First-principles data

With HSE06 ΔSCF on r2SCAN geometries, we obtain for a Ga atom (with a share of the trapped electrons; neighbours O at 1.89, 1.89 and 1.93 Å; nearest metal Ga at 2.45 Å; 4.5 Å from the defect) at interstitial H (charge -1; as a hydroxyl; nearest metals Zn at 2.5 Å, In at 2.6 Å, In at 2.6 Å, Ga at 2.6 Å and In at 2.9 Å) in amorphous InGaZnO_x (In/Ga/Zn molar ratio 3/1/1) (remark: not checked against measurements; a learned potential made the glass; metals trap two of the electrons, and in HSE06 such forms are almost never as stable as charge +1; includes a lasting rearrangement of the glass; without the cell's charged background, about 0.2 eV higher per unit of positive charge) a Ga 2p binding energy relative to the average for gallium in the defect-free film of -0.49 eV. With LAK ΔSCF on r2SCAN geometries, we obtain for a Ga atom (with a share of the trapped electrons; neighbours O at 1.83, 1.94 and 1.98 Å; nearest metal In at 2.70 Å; 3.02 Å from the defect) at an O vacancy holding one H (charge -1; as H on metal; the missing O was bonded to 2 In, 1 Ga and 1 Zn; nearest metals In at 2.0 Å, In at 2.2 Å, Zn at 2.5 Å, Ga at 3.0 Å and Zn at 3.1 Å) in amorphous InGaZnO_x (In/Ga/Zn molar ratio 2/1/3) (remark: not checked against measurements; a learned potential made the glass; metals trap two of the electrons, and in HSE06 such forms are almost never as stable as charge +1; without the cell's charged background, about 0.2 eV higher per unit of positive charge) a Ga 2p binding energy relative to the average for gallium in the defect-free film of -0.43 eV. With r2SCAN ΔSCF, we obtain for a Ga atom (with a share of the trapped electrons; neighbours O at 1.89, 1.89 and 1.94 Å; nearest metal Ga at 2.43 Å; 1.22 Å from the defect) at an O vacancy holding one H (charge -1; as H on metal; the missing O was bonded to 3 Ga; nearest metals Ga at 1.2 Å, Ga at 1.8 Å, Ga at 2.8 Å, Ga at 2.9 Å and Zn at 3.5 Å) in Ga-Zn-O in the amorphous phase (Ga:Zn at. ratio 2:1) (remark: not checked against measurements; a learned potential made the glass; metals trap two of the electrons; without the cell's charged background, about 0.2 eV higher per unit of positive charge) a Ga 2p binding energy relative to the average for gallium in the defect-free film of -0.45 eV. With HSE06 ΔSCF on r2SCAN geometries, we obtain for a Ga atom (neighbours O at 1.82, 1.85, 1.87 and 1.90 Å; nearest metal Zn at 2.98 Å) in amorphous InGaZnO_x (In/Ga/Zn molar ratio 1/4/1) (non-defective cell, melt-quench realization 5) (remark: not checked against measurements; a learned potential made the glass) a Ga 2p binding energy relative to the average for gallium in the defect-free film of -0.05 eV. Calculations on a Ga atom (bonded to 1 H at 1.83 Å and 4 N at 1.97 to 2.03 Å; bonded to the added H; 3.5 Å into the GaN from the interface at the Ga face (0001) of GaN) at interstitial H (charge -1; 2.9 Å into the GaN from the interface at the Ga face (0001) of GaN) in a stack of pseudomorphic Al0.25Ga0.75N on GaN(0001) with r2SCAN ΔSCF on HSE06 geometries (remark: atoms' shifts narrowly missed their lab check; one small model of the interface; the alloy is an ordered stand-in) yield a Ga 2p BE shift vs. the same atom without the defect of -0.69 eV. With r2SCAN ΔSCF, we obtain for a Ga atom (neighbours O at 1.87, 1.88, 1.90, 2.02 and 2.03 Å; nearest metal In at 3.27 Å) in In-Ga-O in the amorphous phase (In:Ga at. ratio 2:1) (non-defective cell, melt-quench realization 5) (remark: not checked against measurements; a learned potential made the glass) a Ga 2p binding energy relative to the average for gallium in the defect-free film of 0.11 eV. With LAK ΔSCF on r2SCAN geometries, we obtain for a Ga atom (neighbours O at 1.78, 1.82 and 1.85 Å; H at 1.66 Å; nearest metal Zn at 2.75 Å; 1.66 Å from the defect) at an O vacancy holding one H (charge +1; as H on metal; the missing O was bonded to 2 Ga and 1 Zn; nearest metals Ga at 1.8 Å, Ga at 1.9 Å, Zn at 2.6 Å, Zn at 2.9 Å and Ga at 3.3 Å) in amorphous Ga-Zn oxide (Ga:Zn = 1:1) (remark: not checked against measurements; a learned potential made the glass; without the cell's charged background, about 0.2 eV higher per unit of positive charge) a Ga 2p binding energy relative to the average for gallium in the defect-free film of -0.18 eV. With r2SCAN ΔSCF, we obtain for a Ga atom (neighbours O at 1.82, 1.82, 1.85 and 1.86 Å; nearest metal Zn at 2.89 Å) in amorphous InGaZnO_x (In/Ga/Zn molar ratio 1/2/1) (non-defective cell, melt-quench realization 8) (remark: not checked against measurements; a learned potential made the glass) a Ga 2p binding energy relative to the average for gallium in the defect-free film of -0.22 eV.